Calculated properties

Formula	Space group	System	Theory	Result	lab value
orthorhombic ordered VTa₀.₅Nb₀.₅O₄	Imm2	-	PBE	a-axis lattice constant 6.687 Å; b 6.691 Å; c-axis lattice parameter 6.002 Å; ρ_calc 6.231 g/cm³; average nearest-neighbor distance ⟨d_NN⟩ 1.981 Å; minimum distance from V to its nearest neighbors 1.975 Å	-
scheelite-type HfGeO₄	-	20 GPa	PBEsol	average electron effective mass 0.78 mₑ	-
β-tin Si	I41/amd	-	PBEsol	ρ_calc 3.102 g/cm³; average nearest-neighbor distance ⟨d_NN⟩ 2.480 Å; a-axis lattice constant 4.784 Å; c-axis lattice parameter 2.628 Å; minimum nearest-neighbour distance for Si 2.480 Å	Si (Fd-3m): density = 2.33 g/cm³ (bulk)
ZnPbPAs	P3m1	-	PET-OMAD-S (machine-learned potential)	volume 24.7 Å³/atom	-
cubic Au₃Ge	Fm-3m	at the lattice parameters of Au₃Cd	TPSS	calculated energy gap 0.00 eV	-
B3 ZnO	-	+1.6% axial strain in the [111] direction	HSE06@PBE	calculated energy gap 2.32 eV	unstrained ZnO (zinc blende, F-43m): band gap = 3.27 eV
rock-salt MgSe	Fm-3m	-0.75% axial strain in the [110] direction	PBE	calculated min. direct gap 2.392 eV	unstrained MgSe (zinc blende, F-43m): band gap = 4.05 eV (300 K)
tetragonal SrSbP	P4/nmm	-	LDA	volume 27.2 Å³/atom	-